First-principles data

At the DFT (LDA) level, elemental silver(10-11) surface (#166) (9.8 Å thick film) shows a DOS near EF (about ±0.2 eV) of 0.280 states/eV per atom. At the DFT (PBEsol) level, Ce2Cu3Zn(010) surface (#8) (4.4 Å thick film) shows a DOS near EF (about ±0.2 eV) of 2.436 states/eV per atom. At the DFT (PBEsol) level, AlB2-type vanadium diboride (#191) shows a DOS near EF (about ±0.2 eV) of 0.412 states/eV per atom and an average electron speed at the Fermi level of 4.842 10⁵ m/s. According to DFT (PBE), rock-salt lanthanum monotelluride(001) surface (#225) (16.2 Å thick film) has a DOS near EF (about ±0.2 eV) of 0.661 states/eV per atom.